Calculations on the point defect Va<sub>N</sub><sup>×</sup> (site 1 of 3) in Ga<sub>4</sub>Al<sub>2</sub>N<sub>5</sub>P in R3 (24-atom supercell) with DFT-PBEsol yield a net spin magnetisation per cell of 0.998 Bohr magnetons and a highest spin magnetic moment among all atomic sites of 0.067 Bohr magnetons.
With GFN1-xTB (tight binding), we obtain for the point defect Va<sub>S</sub><sup>×</sup> (site 6 of 7) in ordered NbMoS<sub>3.5</sub>Se<sub>0.5</sub> in P3m1 (36-atom supercell) (remark: doubtful: it relaxed to a cell whose proportions differ from the given one's by over 8%) an average DOS within approximately ±0.4 eV of the Fermi level of 0.553 states/eV per atom.
Calculations on Nb<sub>3</sub>Si<sub>2</sub> (1 0 0) in P4/mbm (13.4 Å thick film) with DFT (r2SCAN) yield a work function φ of 4.3 eV.
Calculations on BaZnIn (0 1 0) in C2/m (7.5 Å thick film) with hybrid DFT (HSE06) yield an average DOS within approximately ±0.2 eV of the Fermi level of 0.594 states/eV per atom.
With DFT (r2SCAN), we obtain for Nb<sub>5</sub>CrMn<sub>4</sub> (1 1 0) in P4/mmm (6.4 Å thick film) a work function φ of 4.4 eV.
With r2SCAN+SOC, we obtain for the point defect Ta<sub>Ti</sub> in TiS in P6<sub>3</sub>/mmc (substituted fraction x = 1/18) a substitution energy of 1.4 eV.
With hybrid DFT (HSE06), we obtain for the (001) surface of BaCu2HfSe4 in I222 (12.7 Å film) an average nearest-neighbour interatomic distance of 2.481 Å, an extent of the slab's atomic coordinates along the surface normal of 11.64 Å and a min. internuclear distance of 2.304 Å.
Calculations on a neutral Ta-on-Ru antisite (site 2 of 3) in Ti2Ta2Ru3Cu in R3m (32-atom cell) with DFT-PBEsol yield an average DOS within approximately ±0.4 eV of the Fermi level of 0.631 states/eV per atom.
Calculations on ordered Hf<sub>1.5</sub>Ti<sub>1.5</sub>Al in Pmmm with DFT (r2SCAN) yield a cell length a of 4.200 Å, a cell parameter along the b axis of 4.208 Å and a length of lattice vector c of 8.299 Å.
With DFT (r2SCAN), we obtain for Sn<sub>2</sub>GeSe<sub>4</sub> in C2/m an average DOS within approximately ±0.4 eV of the Fermi level of 0.341 states/eV per atom, a Voigt–Reuss–Hill shear modulus of 18.38 GPa, an E<sub>Hill</sub> of 48.82 GPa, a highest Γ-point phonon frequency of the simulation cell of 202.5 1/cm, a VRH Poisson's ratio of 0.328 and a longitudinal sound velocity v<sub>l</sub> (polycrystalline) of 3.550 km/s.
Calculations on ordered Mg<sub>0.2</sub>Hg<sub>0.8</sub>Se<sub>0.2</sub>Te<sub>0.8</sub> in Imm2 with PET-MAD-S 1.6 (machine-learned potential) yield a Voigt–Reuss–Hill shear modulus of 12.58 GPa, an E<sub>Hill</sub> of 34.15 GPa, a VRH Poisson's ratio of 0.357, a longitudinal sound velocity v<sub>l</sub> (polycrystalline) of 2.853 km/s, a polycrystalline transverse sound velocity of 1.344 km/s and a Debye temperature (elastic) of 139.3 K.
Calculations on Cl substituting for O (3-fold site) in Na2CoSnO4 in P2/m (1 in 16) with DFT (r2SCAN) yield a net spin magnetisation per cell of 11.06 Bohr magnetons and a highest spin magnetic moment among all atomic sites of 2.574 Bohr magnetons.
With hybrid DFT (HSE06), we obtain for uranium-site niobium (NbU) in Cs2S4U in I4/mmm, No. 139 (1 in 5) a highest spin magnetic moment among all atomic sites of 0.106 Bohr magnetons.
Calculations on a neutral O interstitial in Ni6ZnAl8 in R-3 (60-atom cell) with SOGGA (remark: doubtful) yield an average DOS within approximately ±0.4 eV of the Fermi level of 0.339 states/eV per atom.
With DFT-PBEsol, we obtain for the point defect H<sub>i</sub><sup>×</sup> in W<sub>2</sub>MnB<sub>2</sub> in P4/mbm (30-atom supercell) (remark: not the ground state) an average DOS within approximately ±0.4 eV of the Fermi level of 0.514 states/eV per atom, a spin polarisation in the vicinity of the Fermi level of 11.40 %, a net spin magnetisation per cell of 11.41 Bohr magnetons and a highest spin magnetic moment among all atomic sites of 1.744 Bohr magnetons.
Calculations on Ti<sub>3</sub>Cu<sub>2</sub>Al<sub>4</sub> (0 1 0) in C2/m (8.5 Å thick film) with r2SCAN+rVV10 yield an average DOS within approximately ±0.2 eV of the Fermi level of 0.714 states/eV per atom.